First-principles data

compound	symmetry	system	theory	remark	result
rhodium	Fm-3m	unsupported (100) film with a thickness of 1.71 nm, made, d = 9 ML, current parallel to [001], T = 300 K	DFT (r2SCAN)	not checked against measurements	ballistic Landauer conductance per width 40.5 G₀/nm; conductance per unit cross-section in the ballistic limit 1.83 ×10¹⁵ S/m²; (G_bal/A)/(G_bal/A)_bulk 0.771; bulk-normalized conductivity (CRTA, same τ as bulk) 0.596
niobium arsenide	I4_1md	unsupported (001) film with a thickness of 0.59 nm, made, non-symmetric slab, 4 layers of atoms, niobium-terminated upper face decorated with ordered fluorine adatoms (8.3 nm⁻²), at 300 K, current parallel to the less resistive <100> axis in the film plane	PBEsol + non-self-consistent spin-orbit coupling on rescaled r²SCAN geometries	not checked against measurements; functionals differ widely on its moments	ballistic Landauer conductance per unit width at μ − E_F = -0.2 eV 6.21 G₀/nm; ballistic Landauer conductance per unit width at μ − E_F = -0.1 eV 6.10 G₀/nm; ballistic Landauer conductance per unit width at μ − E_F = +0.1 eV 5.27 G₀/nm; ballistic Landauer conductance per unit width at μ − E_F = +0.2 eV 3.71 G₀/nm
IrAl	Pm-3m	unsupported (110) film with a thickness of 1.06 nm, made, slab of 5 atomic layers, ordered O adlayer (7.9 atoms/nm²) on the top surface, 300 K, transport along [001]	PBEsol + non-self-consistent spin-orbit coupling on rescaled r²SCAN geometries	not checked against measurements	ballistic Landauer conductance per unit width at μ − E_F = -0.2 eV 9.80 G₀/nm; ballistic Landauer conductance per unit width at μ − E_F = -0.1 eV 9.85 G₀/nm; ballistic Landauer conductance per unit width at μ − E_F = +0.1 eV 9.76 G₀/nm; ballistic Landauer conductance per unit width at μ − E_F = +0.2 eV 9.43 G₀/nm
molybdenum phosphide	P-6m2	unsupported (0001) film with a thickness of 3.02 nm, made, 19 atomic layers, Mo-terminated on both sides, T = 300 K, transport along [11-20]	DFT (r2SCAN)	not checked against measurements	ballistic Landauer conductance per width 22.3 G₀/nm; conductance per unit cross-section in the ballistic limit 0.571 ×10¹⁵ S/m²; (G_bal/A)/(G_bal/A)_bulk 0.953; bulk-normalized conductivity (CRTA, same τ as bulk) 0.687
copper dialuminide	I4/mcm	unsupported (110) film with a thickness of 1.84 nm, made, ordered oxygen adsorption at 4.9 atoms/nm² on the upper face of a slab of 17 atomic planes, each side ending in Al initially 1.35 Å from the Al plane beneath, conduction along [1-1-1] at 300 K	RPBE on rescaled r²SCAN geometries	not checked against measurements	ballistic Landauer conductance per unit width at μ − E_F = -0.2 eV 14.6 G₀/nm; ballistic Landauer conductance per unit width at μ − E_F = -0.1 eV 14.0 G₀/nm; ballistic Landauer conductance per unit width at μ − E_F = +0.1 eV 14.2 G₀/nm; ballistic Landauer conductance per unit width at μ − E_F = +0.2 eV 14.2 G₀/nm
MoSi2	I4/mmm	free-standing 3.13 nm thick (001) film, 24 atomic layers, both faces Si-terminated and cut 1.29 Å above the next Mo layer, 300 K, current along [010]	RPBE on rescaled r²SCAN geometries	not checked against measurements	ballistic Landauer conductance per unit width at μ − E_F = -0.2 eV 8.30 G₀/nm; ballistic Landauer conductance per unit width at μ − E_F = -0.1 eV 6.41 G₀/nm; ballistic Landauer conductance per unit width at μ − E_F = +0.1 eV 7.60 G₀/nm; ballistic Landauer conductance per unit width at μ − E_F = +0.2 eV 8.39 G₀/nm
tantalum	Im-3m	unsupported (111) film with a thickness of 1.15 nm, made, d = 12 ML, current parallel to [1-21], T = 300 K	RPBE on rescaled r²SCAN geometries	not checked against measurements; functionals differ widely on its moments	ballistic Landauer conductance per width 8.30 G₀/nm; conductance per unit cross-section in the ballistic limit 0.556 ×10¹⁵ S/m²; (G_bal/A)/(G_bal/A)_bulk 0.327; bulk-normalized conductivity (CRTA, same τ as bulk) 0.121
platinum	Fm-3m	unsupported (111) film with a thickness of 1.13 nm, made, d = 5 ML, current parallel to [10-1], T = 300 K	RPBE on rescaled PBEsol geometries	not checked against measurements	ballistic Landauer conductance per width 27.5 G₀/nm; conductance per unit cross-section in the ballistic limit 1.85 ×10¹⁵ S/m²; (G_bal/A)/(G_bal/A)_bulk 0.920; bulk-normalized conductivity (CRTA, same τ as bulk) 0.690
copper	Fm-3m	unsupported (100) film with a thickness of 3.93 nm, made, d = 22 ML, current parallel to [011], T = 300 K	PBEsol on rescaled r²SCAN geometries	not checked against measurements	ballistic Landauer conductance per unit width at μ − E_F = -0.2 eV 57.2 G₀/nm; ballistic Landauer conductance per unit width at μ − E_F = -0.1 eV 58.5 G₀/nm; ballistic Landauer conductance per unit width at μ − E_F = +0.1 eV 60.1 G₀/nm; ballistic Landauer conductance per unit width at μ − E_F = +0.2 eV 60.7 G₀/nm
cobalt disilicide	Fm-3m	unsupported (110) film with a thickness of 1.88 nm, made, d = 10 ML, current parallel to [001], T = 300 K	RPBE on rescaled r²SCAN geometries	not checked against measurements	ballistic Landauer conductance per unit width at μ − E_F = -0.2 eV 12.5 G₀/nm; ballistic Landauer conductance per unit width at μ − E_F = -0.1 eV 11.3 G₀/nm; ballistic Landauer conductance per unit width at μ − E_F = +0.1 eV 11.7 G₀/nm; ballistic Landauer conductance per unit width at μ − E_F = +0.2 eV 13.1 G₀/nm
NiAl	Pm-3m	free-standing 1.82 nm thick (110) film, 9 atomic layers, 300 K, current along [1-10]	DFT (r2SCAN)	not checked against measurements	ballistic Landauer conductance per unit width at μ − E_F = -0.2 eV 21.4 G₀/nm; ballistic Landauer conductance per unit width at μ − E_F = -0.1 eV 21.3 G₀/nm; ballistic Landauer conductance per unit width at μ − E_F = +0.1 eV 20.6 G₀/nm; ballistic Landauer conductance per unit width at μ − E_F = +0.2 eV 21.1 G₀/nm
Au	Fm-3m	free-standing 0.95 nm thick (111) film, 4 atomic layers, 300 K, current along [10-1]	PBEsol + non-self-consistent spin-orbit coupling on rescaled r²SCAN geometries	not checked against measurements	ballistic Landauer conductance per width 11.7 G₀/nm; conductance per unit cross-section in the ballistic limit 0.962 ×10¹⁵ S/m²; (G_bal/A)/(G_bal/A)_bulk 1.05; bulk-normalized conductivity (CRTA, same τ as bulk) 1.01
iridium	Fm-3m	unsupported (110) film with a thickness of 1.09 nm, made, slab of 8 atomic layers, ordered H adlayer (9.5 atoms/nm²) on the top surface, 300 K, transport along [1-10]	PBEsol + non-self-consistent spin-orbit coupling on rescaled r²SCAN geometries	not checked against measurements	ballistic Landauer conductance per unit width at μ − E_F = -0.2 eV 18.0 G₀/nm; ballistic Landauer conductance per unit width at μ − E_F = -0.1 eV 19.8 G₀/nm; ballistic Landauer conductance per unit width at μ − E_F = +0.1 eV 20.3 G₀/nm; ballistic Landauer conductance per unit width at μ − E_F = +0.2 eV 19.6 G₀/nm
TaAs	I41md	free-standing 0.52 nm thick (100) film, 3 atomic layers, 300 K, current along [001]	PBEsol + non-self-consistent spin-orbit coupling on rescaled r²SCAN geometries	not checked against measurements; very sensitive to the Fermi level	ballistic Landauer conductance per width 1.33 G₀/nm; conductance per unit cross-section in the ballistic limit 0.201 ×10¹⁵ S/m²; (G_bal/A)/(G_bal/A)_bulk 10.3; bulk-normalized conductivity (CRTA, same τ as bulk) 7.15
silver	Fm-3m	unsupported (100) film with a thickness of 0.62 nm, made, d = 3 ML, current parallel to [011], T = 300 K	PBEsol on rescaled r²SCAN geometries	not checked against measurements	ballistic Landauer conductance per width 7.62 G₀/nm; conductance per unit cross-section in the ballistic limit 0.971 ×10¹⁵ S/m²; (G_bal/A)/(G_bal/A)_bulk 1.05; bulk-normalized conductivity (CRTA, same τ as bulk) 0.951
WSi2	I4/mmm	free-standing 1.19 nm thick (101) film, 12 atomic layers, both faces Si-terminated and cut 0.99 Å above the next W layer, 300 K, current along [1-1-1]	PBEsol + non-self-consistent spin-orbit coupling on rescaled r²SCAN geometries	not checked against measurements	ballistic Landauer conductance per width 6.26 G₀/nm; conductance per unit cross-section in the ballistic limit 0.409 ×10¹⁵ S/m²; (G_bal/A)/(G_bal/A)_bulk 2.50; bulk-normalized conductivity (CRTA, same τ as bulk) 1.12
aluminum	Fm-3m	unsupported (110) film with a thickness of 0.42 nm, made, d = 3 ML, current parallel to [1-10], T = 300 K	PBEsol on rescaled r²SCAN geometries	not checked against measurements	ballistic Landauer conductance per width 9.43 G₀/nm; conductance per unit cross-section in the ballistic limit 1.72 ×10¹⁵ S/m²; (G_bal/A)/(G_bal/A)_bulk 1.18; bulk-normalized conductivity (CRTA, same τ as bulk) 1.04
NbP	I41md	free-standing 0.67 nm thick (100) film, 4 atomic layers, 300 K, current along [010]	PBEsol + non-self-consistent spin-orbit coupling on rescaled r²SCAN geometries	not checked against measurements	ballistic Landauer conductance per width 4.07 G₀/nm; conductance per unit cross-section in the ballistic limit 0.475 ×10¹⁵ S/m²; (G_bal/A)/(G_bal/A)_bulk 8.15; bulk-normalized conductivity (CRTA, same τ as bulk) 4.95
ruthenium aluminide	Pm-3m	unsupported (110) film with a thickness of 1.9 nm, made, slab of 9 atomic layers, ordered N adlayer (7.9 atoms/nm²) on the top surface, 300 K, transport along [1-10]	RPBE on rescaled r²SCAN geometries	not checked against measurements	ballistic Landauer conductance per unit width at μ − E_F = -0.2 eV 19.6 G₀/nm; ballistic Landauer conductance per unit width at μ − E_F = -0.1 eV 19.1 G₀/nm; ballistic Landauer conductance per unit width at μ − E_F = +0.1 eV 15.1 G₀/nm; ballistic Landauer conductance per unit width at μ − E_F = +0.2 eV 12.9 G₀/nm
Mo3Al	Pm-3n	free-standing 0.68 nm thick (100) film, 5 atomic layers, both faces Al/Mo-terminated, 300 K, current along the more conductive in-plane <100> axis	PBEsol + non-self-consistent spin-orbit coupling on rescaled r²SCAN geometries	not checked against measurements; functionals differ widely on its moments	ballistic Landauer conductance per unit width at μ − E_F = -0.2 eV 8.55 G₀/nm; ballistic Landauer conductance per unit width at μ − E_F = -0.1 eV 7.44 G₀/nm; ballistic Landauer conductance per unit width at μ − E_F = +0.1 eV 7.68 G₀/nm; ballistic Landauer conductance per unit width at μ − E_F = +0.2 eV 7.91 G₀/nm
ruthenium	P6_3/mmc	unsupported (11-20) film with a thickness of 0.27 nm, made, d = 2 ML, current parallel to [0001], T = 300 K	PBEsol + non-self-consistent spin-orbit coupling on rescaled r²SCAN geometries	not checked against measurements; functionals differ widely on its moments	ballistic Landauer conductance per width 3.86 G₀/nm; conductance per unit cross-section in the ballistic limit 1.11 ×10¹⁵ S/m²; (G_bal/A)/(G_bal/A)_bulk 0.669; bulk-normalized conductivity (CRTA, same τ as bulk) 0.219
ruthenium monosilicide	Pm-3m	unsupported (111) film with a thickness of 0.76 nm, made, 9 atomic layers, Si-terminated on both sides, T = 300 K, transport along [1-21]	PBEsol + non-self-consistent spin-orbit coupling on rescaled r²SCAN geometries	not checked against measurements	ballistic Landauer conductance per width 6.58 G₀/nm; conductance per unit cross-section in the ballistic limit 0.674 ×10¹⁵ S/m²; (G_bal/A)/(G_bal/A)_bulk 1.55; bulk-normalized conductivity (CRTA, same τ as bulk) 0.854
nickel monosilicide	Pnma	unsupported (010) film with a thickness of 1.84 nm, made, d = 11 ML, current parallel to [100], T = 300 K	RPBE on rescaled r²SCAN geometries	not checked against measurements	ballistic Landauer conductance per unit width at μ − E_F = -0.2 eV 12.6 G₀/nm; ballistic Landauer conductance per unit width at μ − E_F = -0.1 eV 12.9 G₀/nm; ballistic Landauer conductance per unit width at μ − E_F = +0.1 eV 14.2 G₀/nm; ballistic Landauer conductance per unit width at μ − E_F = +0.2 eV 13.4 G₀/nm
cobalt monosilicide	P2_13	unsupported (111) film with a thickness of 0.76 nm, made, asymmetric slab of 12 atomic layers, Co-terminated top surface cut 0.71 Å above the next Si layer, T = 300 K, transport along [10-1]	DFT (r2SCAN)	not checked against measurements; magnetic here, unlike the bulk, perhaps spuriously; functionals differ widely on its moments	ballistic Landauer conductance per unit width at μ − E_F = -0.2 eV 3.06 G₀/nm; ballistic Landauer conductance per unit width at μ − E_F = -0.1 eV 2.49 G₀/nm; ballistic Landauer conductance per unit width at μ − E_F = +0.1 eV 1.53 G₀/nm; ballistic Landauer conductance per unit width at μ − E_F = +0.2 eV 1.88 G₀/nm
zirconium nitride	Fm-3m	unsupported (100) film with a thickness of 0.23 nm, made, thickness 1 ML, temperature 300 K, current direction [001]	PBEsol on rescaled r²SCAN geometries	not checked against measurements; a slightly lower magnetic state may exist	ballistic Landauer conductance per unit width at μ − E_F = -0.2 eV 3.43 G₀/nm; ballistic Landauer conductance per unit width at μ − E_F = -0.1 eV 4.04 G₀/nm; ballistic Landauer conductance per unit width at μ − E_F = +0.1 eV 4.96 G₀/nm; ballistic Landauer conductance per unit width at μ − E_F = +0.2 eV 5.36 G₀/nm
tungsten carbide	P-6m2	unsupported (10-10) film with a thickness of 0.76 nm, made, 6-atomic-layer slab, asymmetrically terminated, topmost layer C, 300 K, J ∥ [1-210]	RPBE on rescaled r²SCAN geometries	not checked against measurements; a lower magnetic state may have been missed; functionals differ widely on its moments	ballistic Landauer conductance per unit width at μ − E_F = -0.2 eV 13.2 G₀/nm; ballistic Landauer conductance per unit width at μ − E_F = -0.1 eV 12.9 G₀/nm; ballistic Landauer conductance per unit width at μ − E_F = +0.1 eV 9.41 G₀/nm; ballistic Landauer conductance per unit width at μ − E_F = +0.2 eV 7.72 G₀/nm
tungsten	Im-3m	unsupported (110) film with a thickness of 1.35 nm, made, d = 6 ML, current parallel to [1-1-1], T = 300 K	RPBE on rescaled r²SCAN geometries	not checked against measurements	ballistic Landauer conductance per unit width at μ − E_F = -0.2 eV 19.0 G₀/nm; ballistic Landauer conductance per unit width at μ − E_F = -0.1 eV 18.7 G₀/nm; ballistic Landauer conductance per unit width at μ − E_F = +0.1 eV 20.2 G₀/nm; ballistic Landauer conductance per unit width at μ − E_F = +0.2 eV 22.0 G₀/nm
nickel disilicide	Fm-3m	unsupported (111) film with a thickness of 4.04 nm, made, 39-atomic-layer slab, both surfaces Si-terminated, unrelaxed spacing of 0.78 Å to the subsurface Ni layer, T = 300 K, transport along [1-21]	DFT (r2SCAN)	not checked against measurements	ballistic Landauer conductance per width 25.1 G₀/nm; conductance per unit cross-section in the ballistic limit 0.481 ×10¹⁵ S/m²; (G_bal/A)/(G_bal/A)_bulk 0.841; bulk-normalized conductivity (CRTA, same τ as bulk) 0.710
palladium silicide	P-62m	unsupported (0001) film with a thickness of 0.9 nm, made, [11-20] transport at 300 K, slab of 5 atomic layers, each face cut at a mixed Pd–Si layer 1.75 Å above the next such layer	DFT (r2SCAN)	not checked against measurements	ballistic Landauer conductance per unit width at μ − E_F = -0.2 eV 4.91 G₀/nm; ballistic Landauer conductance per unit width at μ − E_F = -0.1 eV 3.48 G₀/nm; ballistic Landauer conductance per unit width at μ − E_F = +0.1 eV 4.32 G₀/nm; ballistic Landauer conductance per unit width at μ − E_F = +0.2 eV 4.32 G₀/nm
platinum silicide	Pnma	unsupported (010) film with a thickness of 1.08 nm, made, d = 6 ML, current parallel to [001], T = 300 K	RPBE on rescaled r²SCAN geometries	not checked against measurements	ballistic Landauer conductance per width 4.86 G₀/nm; conductance per unit cross-section in the ballistic limit 0.344 ×10¹⁵ S/m²; (G_bal/A)/(G_bal/A)_bulk 0.895; bulk-normalized conductivity (CRTA, same τ as bulk) 0.535
PtAl	P213	free-standing 0.73 nm thick (100) film, 6 atomic layers, both faces Al/Pt-terminated and cut 0.92 Å above the next Al/Pt layer, 300 K, current along the less conductive in-plane <100> axis	DFT (r2SCAN)	not checked against measurements	ballistic Landauer conductance per width 4.39 G₀/nm; conductance per unit cross-section in the ballistic limit 0.465 ×10¹⁵ S/m²; (G_bal/A)/(G_bal/A)_bulk 2.30; bulk-normalized conductivity (CRTA, same τ as bulk) 2.00
vanadium disilicide	P6_222	unsupported (10-10) film with a thickness of 0.35 nm, made, [0001] transport at 300 K, 5-atomic-layer slab with two Si-terminated surfaces, each cleaved 0.64 Å above the underlying Si layer	RPBE on rescaled r²SCAN geometries	not checked against measurements; functionals differ widely on its moments	ballistic Landauer conductance per unit width at μ − E_F = -0.2 eV 2.98 G₀/nm; ballistic Landauer conductance per unit width at μ − E_F = -0.1 eV 3.02 G₀/nm; ballistic Landauer conductance per unit width at μ − E_F = +0.1 eV 2.60 G₀/nm; ballistic Landauer conductance per unit width at μ − E_F = +0.2 eV 2.88 G₀/nm